First-principles data

## 1T-tantalum(IV) telluride (P-3m1)
DFT-LDA results
lowest optical phonon at the zone centre (negative if imaginary): 116.2 cm⁻¹

## Sc2HfTaO (P4/mmm)
CHGNet 0.3.0 (machine-learned potential) results
lowest optical phonon at the zone centre (negative if imaginary): -142.0 cm⁻¹

## ordered VNi2Al1.5Ga1.5 (I4/mmm)
r2SCAN meta-GGA results
lowest optical phonon at the zone centre (negative if imaginary): 119.0 cm⁻¹

## Ni5Al (Cmmm), uniaxial strain ∥ [001]: -4.5%
EAM (force field) results
lowest optical phonon at the zone centre (negative if imaginary): 178.3 cm⁻¹